Calculations on randomly located hafnium vacancy defects (V_Hf) in hafnium monosilicide (HfSi) (#62) (12% of Hf sites, equivalent to 6.2 per 100 total lattice sites, no thermal vibrations, isotropic average) with r²SCAN + Kubo-Greenwood on PBEsol geometries (remark: not checked against measurements; spin-orbit coupling, which is left out, would probably raise it) yield a residual (zero-temperature) resistivity of 184 μΩ-cm and a residual resistivity per unit defect concentration of 29 μΩ cm per % of sites.
Calculations on O atoms randomly occupying interstitial sites in titanium disilicide (TiSi$_2$) (#70) (mean over directions with stationary atoms, 2.9 defects for every 100 sites of the host lattice) with LDA + Kubo-Greenwood on PBEsol geometries (remark: not checked against measurements; the interstitials may not be on their most stable site; another site could change it twofold or more) yield a residual (zero-temperature) resistivity of 57.3 μΩ-cm and a residual resistivity per unit defect concentration of 20 μΩ cm per % of sites.
With LDA + Kubo-Greenwood on PBEsol geometries, we obtain for randomly located tungsten vacancy defects (V_W) in pentatungsten trisilicide (W$_5$Si$_3$) (#140) (10% of W sites, equivalent to 6.2 per 100 total lattice sites, no thermal vibrations, isotropic average) (remark: not checked against measurements; spin-orbit coupling, which is left out, would probably raise it) a residual (zero-temperature) resistivity of 166 μΩ-cm and a residual resistivity per unit defect concentration of 27 μΩ cm per % of sites.
With r²SCAN + Kubo-Greenwood on PBEsol geometries, we obtain for randomly located aluminum vacancy defects (V_Al) in ScAl (#221) (12% of Al sites, equivalent to 6.1 per 100 total lattice sites, no thermal vibrations, isotropic average) (remark: not checked against measurements) a residual (zero-temperature) resistivity of 114 μΩ-cm and a residual resistivity per unit defect concentration of 19 μΩ cm per % of sites.
Calculations on H atoms randomly occupying interstitial sites in scandium trialuminide (Al$_3$Sc) (#221) (12.0 per 100 host lattice sites, initially placed at the site picked by a machine-learned interatomic potential, static ions, orientationally averaged) with LDA + Kubo-Greenwood on PBEsol geometries (remark: not checked against measurements; the interstitials may not be on their most stable site; another site could change it twofold or more) yield a residual (zero-temperature) resistivity of 36.0 μΩ-cm and a residual resistivity per unit defect concentration of 3.0 μΩ cm per % of sites.
Calculations on C randomly substituted for Si in cobalt monosilicide (CoSi) (#198) (24% of Si sites, equivalent to 12.0 per 100 total lattice sites, no thermal vibrations, isotropic average) with LDA + Kubo-Greenwood on PBEsol geometries (remark: not checked against measurements; unreliable and perhaps mostly an artifact, as the method gives even the perfect crystal a sizable resistivity; the host has few or slow carriers, so it may be off severalfold; many defects may have changed form on relaxing; not fully relaxed) yield a residual (zero-temperature) resistivity of 402 μΩ-cm and a residual resistivity per unit defect concentration of 34 μΩ cm per % of sites.
With LDA + Kubo-Greenwood on PBEsol geometries, we obtain for the amorphous phase of Ir$_{65}$N$_{35}$ (melt-quench model, fixed atomic positions) (remark: the same calculation in r2SCAN missed its lab check on glasses; some light atoms bonded to each other; partly a metal with trapped N2 molecules; its elements have begun to separate, so it may depend on the cell's size; not fully relaxed; a learned potential made the glass) a ρ(T → 0) of 160 μΩ-cm.
Calculations on randomly placed Si vacancies in CaSi (Cmcm) (6.2 per 100 lattice sites, or 12% of the Si sites, atoms at rest, averaged over directions) with PBEsol + Kubo-Greenwood (remark: not checked against measurements; the host has few or slow carriers, so it may be off severalfold) yield a residual (zero-temperature) resistivity of 238 μΩ-cm and a residual resistivity per unit defect concentration of 38 μΩ cm per % of sites.
With PBEsol + Kubo-Greenwood, we obtain for Si randomly substituted for Ni in trinickel silicide (Ni$_3$Si) (#221) (8% of Ni sites, equivalent to 5.8 per 100 total lattice sites, no thermal vibrations, isotropic average) (remark: not checked against measurements; unreliable and perhaps mostly an artifact, as the method gives even the perfect crystal a sizable resistivity; the host has few or slow carriers, so it may be off severalfold) a residual (zero-temperature) resistivity of 90.7 μΩ-cm and a residual resistivity per unit defect concentration of 16 μΩ cm per % of sites.
With LDA + Kubo-Greenwood on PBEsol geometries, we obtain for randomly located silicon vacancy defects (V_Si) in calcium disilicide (CaSi$_2$) (#166) (9% of Si sites, equivalent to 6.1 per 100 total lattice sites, no thermal vibrations, isotropic average) (remark: not checked against measurements; over 15% unsure, as the sampled cells differ; the true value may be far higher, owing to localization; functionals differ widely on it) a residual (zero-temperature) resistivity of 304 μΩ-cm and a residual resistivity per unit defect concentration of 50 μΩ cm per % of sites.
With PBEsol + Kubo-Greenwood, we obtain for randomly placed interstitial B atoms in Ti (P63/mmc) (6.2 per 100 lattice sites, atoms at rest, averaged over directions) (remark: not checked against measurements) a residual (zero-temperature) resistivity of 141 μΩ-cm and a residual resistivity per unit defect concentration of 23 μΩ cm per % of sites.
Calculations on Si randomly substituted for Ru in ruthenium (Ru) (#194) (mean over directions with stationary atoms, 6.2 defects for every 100 sites of the host lattice) with LDA + Kubo-Greenwood on PBEsol geometries (remark: not checked against measurements) yield a residual (zero-temperature) resistivity of 47.5 μΩ-cm and a residual resistivity per unit defect concentration of 7.6 μΩ cm per % of sites.